Relaxed structures from a DFT study of C2H6 adsorbed on Ge(100)-(2×1), with one OH and one H on each dimer, and every OH on the same side of the row

They can include metastable forms and reference structures, such as a clean host or a free molecule. Learned potentials proposed many of the starting structures, and made any amorphous part.

A slab (C2Ge56H30O4), relaxed in r2SCAN+rVV10 with the first 32 atoms held:
92
Lattice="11.3135 0 0 0 11.3135 0 0 0 32" pbc="T T F"
H 3.679 0.85 5.012
H 9.329 0.845 5
H 4.81 1.982 5.005
H 10.466 1.981 5.005
H 0.845 3.673 5
H 6.507 3.678 5.011
H 1.98 4.81 5.005
H 7.639 4.811 5.005
H 3.673 6.502 5
H 9.335 6.507 5.012
H 4.809 7.638 5.005
H 10.467 7.639 5.005
H 0.85 9.335 5.012
H 6.502 9.33 5
H 1.982 10.467 5.005
H 7.637 10.466 5.005
Ge 2.828 0 5.94
Ge 8.485 0 5.94
Ge 0 2.828 5.94
Ge 5.657 2.828 5.94
Ge 2.828 5.657 5.94
Ge 8.485 5.657 5.94
Ge 0 8.485 5.94
Ge 5.657 8.485 5.94
Ge 1.414 1.414 7.354
Ge 7.071 1.414 7.354
Ge 4.243 4.243 7.354
Ge 9.899 4.243 7.354
Ge 1.414 7.071 7.354
Ge 7.071 7.071 7.354
Ge 4.243 9.899 7.354
Ge 9.899 9.899 7.354
Ge 11.291 0.019 8.76
Ge 8.495 2.803 8.761
Ge 2.81 2.851 8.761
Ge 0.029 5.642 8.758
Ge 5.634 5.676 8.762
Ge 2.843 8.456 8.759
Ge 8.465 8.508 8.76
Ge 5.683 11.302 8.76
Ge 4.258 1.432 10.096
Ge 7.056 4.232 10.097
Ge 9.916 7.085 10.087
Ge 1.405 9.887 10.089
Ge 9.889 1.407 10.247
Ge 7.074 9.907 10.248
Ge 1.422 4.249 10.251
Ge 4.233 7.06 10.252
Ge 8.522 5.628 11.415
Ge 2.863 11.282 11.417
Ge 5.637 2.851 11.513
Ge 11.302 8.501 11.495
Ge 8.48 0.002 11.726
Ge 11.309 2.829 11.678
Ge 2.826 5.654 11.738
Ge 5.654 8.484 11.679
Ge 1.507 1.327 12.904
Ge 7.168 6.985 12.905
Ge 6.992 1.49 13.03
Ge 9.838 4.307 13.003
Ge 1.332 7.146 13.027
Ge 4.183 9.962 13.005
Ge 4.289 4.184 13.115
Ge 9.951 9.839 13.075
Ge 6.256 5.169 14.239
Ge 0.588 10.816 14.222
Ge 5.14 0.501 14.281
Ge 3.319 2.233 14.266
Ge 7.984 3.344 14.276
Ge 10.788 6.165 14.276
Ge 8.983 7.913 14.251
Ge 2.324 9.001 14.271
H 5.494 0.119 15.727
H 8.36 3.001 15.726
H 11.139 5.784 15.72
H 2.684 8.668 15.728
O 0.383 0.26 15.855
O 2.716 2.546 15.928
H 2.678 5.787 15.856
O 6.116 5.952 15.861
O 8.435 8.322 15.909
H 2.006 1.916 16.129
H 7.731 7.712 16.171
H 5.456 5.541 16.43
H 11.281 10.983 16.492
H 3.655 4.724 16.857
C 3.014 5.609 16.882
H 3.598 6.479 17.19
H 1.269 4.492 17.498
C 1.84 5.364 17.819
H 1.164 6.221 17.844
H 2.182 5.182 18.839

A slab (C2Ge56H30O4), relaxed in r2SCAN+rVV10 with the first 32 atoms held:
92
Lattice="11.3135 0 0 0 11.3135 0 0 0 32" pbc="T T F"
H 3.679 0.85 5.012
H 9.329 0.845 5
H 4.81 1.982 5.005
H 10.466 1.981 5.005
H 0.845 3.673 5
H 6.507 3.678 5.011
H 1.98 4.81 5.005
H 7.639 4.811 5.005
H 3.673 6.502 5
H 9.335 6.507 5.012
H 4.809 7.638 5.005
H 10.467 7.639 5.005
H 0.85 9.335 5.012
H 6.502 9.33 5
H 1.982 10.467 5.005
H 7.637 10.466 5.005
Ge 2.828 0 5.94
Ge 8.485 0 5.94
Ge 0 2.828 5.94
Ge 5.657 2.828 5.94
Ge 2.828 5.657 5.94
Ge 8.485 5.657 5.94
Ge 0 8.485 5.94
Ge 5.657 8.485 5.94
Ge 1.414 1.414 7.354
Ge 7.071 1.414 7.354
Ge 4.243 4.243 7.354
Ge 9.899 4.243 7.354
Ge 1.414 7.071 7.354
Ge 7.071 7.071 7.354
Ge 4.243 9.899 7.354
Ge 9.899 9.899 7.354
Ge 11.295 0.022 8.761
Ge 2.806 2.847 8.761
Ge 8.514 2.814 8.759
Ge 0.015 5.629 8.759
Ge 5.638 5.679 8.761
Ge 2.855 8.473 8.76
Ge 8.463 8.504 8.761
Ge 5.669 11.287 8.76
Ge 4.23 1.404 10.095
Ge 7.088 4.256 10.089
Ge 9.891 7.059 10.091
Ge 1.429 9.915 10.095
Ge 4.247 7.077 10.248
Ge 7.062 9.892 10.248
Ge 9.907 1.42 10.251
Ge 1.405 4.233 10.251
Ge 5.695 2.8 11.416
Ge 0.036 8.454 11.42
Ge 2.814 0.02 11.508
Ge 8.477 5.671 11.497
Ge 8.482 -0.001 11.679
Ge 11.312 2.827 11.735
Ge 2.827 5.655 11.681
Ge 5.653 8.485 11.726
Ge 4.342 4.157 12.906
Ge 9.994 9.814 12.909
Ge 7.011 1.477 13.003
Ge 9.82 4.315 13.031
Ge 1.356 7.133 13.008
Ge 4.166 9.974 13.029
Ge 1.467 1.357 13.103
Ge 7.126 7.011 13.075
Ge 3.43 2.337 14.233
Ge 6.158 5.085 14.25
Ge 9.075 7.987 14.225
Ge 5.158 0.514 14.275
Ge 7.962 3.333 14.278
Ge 10.811 6.172 14.275
Ge 2.314 8.987 14.282
Ge 0.498 10.726 14.259
H 5.532 0.172 15.726
H 8.312 2.949 15.723
H 11.173 5.84 15.732
H 2.672 8.608 15.727
H 11.247 2.891 15.946
O 3.273 3.121 15.853
O 5.606 5.495 15.907
O 8.864 8.741 15.858
O 11.219 11.074 15.918
H 10.52 10.443 16.142
H 4.897 4.888 16.165
H 2.669 2.658 16.444
H 8.425 8.156 16.485
C 0.226 2.851 16.999
H 0.839 1.955 17.126
H 0.828 3.738 17.207
H 9.735 1.882 17.699
H 9.674 3.644 17.777
C 10.323 2.776 17.909
H 10.616 2.744 18.96

A slab (C2Ge56H30O4), relaxed in r2SCAN+rVV10 with the first 32 atoms held:
92
Lattice="11.3135 0 0 0 11.3135 0 0 0 32" pbc="T T F"
H 3.679 0.85 5.012
H 9.329 0.845 5
H 4.81 1.982 5.005
H 10.466 1.981 5.005
H 0.845 3.673 5
H 6.507 3.678 5.011
H 1.98 4.81 5.005
H 7.639 4.811 5.005
H 3.673 6.502 5
H 9.335 6.507 5.012
H 4.809 7.638 5.005
H 10.467 7.639 5.005
H 0.85 9.335 5.012
H 6.502 9.33 5
H 1.982 10.467 5.005
H 7.637 10.466 5.005
Ge 2.828 0 5.94
Ge 8.485 0 5.94
Ge 0 2.828 5.94
Ge 5.657 2.828 5.94
Ge 2.828 5.657 5.94
Ge 8.485 5.657 5.94
Ge 0 8.485 5.94
Ge 5.657 8.485 5.94
Ge 1.414 1.414 7.354
Ge 7.071 1.414 7.354
Ge 4.243 4.243 7.354
Ge 9.899 4.243 7.354
Ge 1.414 7.071 7.354
Ge 7.071 7.071 7.354
Ge 4.243 9.899 7.354
Ge 9.899 9.899 7.354
Ge 11.29 0.019 8.761
Ge 8.501 2.802 8.759
Ge 2.809 2.851 8.76
Ge 0.024 5.644 8.76
Ge 5.635 5.676 8.76
Ge 2.841 8.461 8.76
Ge 8.466 8.508 8.761
Ge 5.683 11.298 8.759
Ge 4.256 1.426 10.088
Ge 7.064 4.234 10.09
Ge 9.911 7.086 10.095
Ge 1.403 9.892 10.094
Ge 1.416 4.247 10.247
Ge 4.234 7.065 10.247
Ge 9.891 1.406 10.252
Ge 7.077 9.906 10.251
Ge 8.513 5.633 11.428
Ge 2.857 11.292 11.424
Ge 5.652 2.839 11.488
Ge 11.302 8.502 11.5
Ge 8.483 0 11.732
Ge 11.31 2.827 11.686
Ge 2.823 5.657 11.718
Ge 5.654 8.486 11.681
Ge 1.505 1.332 12.929
Ge 7.159 6.991 12.928
Ge 6.992 1.489 13.031
Ge 9.836 4.309 13.007
Ge 1.338 7.143 13.024
Ge 4.18 9.965 12.999
Ge 4.3 4.181 13.055
Ge 9.955 9.84 13.087
Ge 3.339 2.267 14.248
Ge 6.231 5.155 14.227
Ge 0.594 10.808 14.238
Ge 5.131 0.506 14.274
Ge 7.976 3.351 14.273
Ge 10.798 6.16 14.279
Ge 8.99 7.909 14.261
Ge 2.332 8.995 14.27
H 5.473 0.121 15.719
H 8.338 3.028 15.731
H 11.156 5.783 15.725
H 2.707 8.65 15.719
H 8.257 0.112 15.87
O 0.411 0.218 15.881
O 2.832 2.726 15.908
O 5.983 5.871 15.869
O 8.441 8.3 15.926
H 2.148 2.119 16.222
H 7.745 7.683 16.19
H 11.069 11.075 16.421
H 5.496 5.284 16.457
C 8.601 0.219 16.904
H 9.351 1.013 16.92
H 9.073 10.585 17.175
H 6.935 1.451 17.553
C 7.448 0.532 17.845
H 6.71 11.041 17.845
H 7.798 0.661 18.87
